CoNiSSe (P-6m2, #187) | PBE | average volume per atom: 14.0 Å³ per atom
Al3In (Pm-3m, #221) | MACE-MPA-0 (machine-learned potential) | average volume per atom: 18.8 Å³ per atom
Pb2HfZrO6 (Amm2), at 12 GPa | PBE | average volume per atom: 13.7 Å³ per atom
HgZnTe2 (P3m1) | PBE+D3(BJ) | average volume per atom: 31.6 Å³ per atom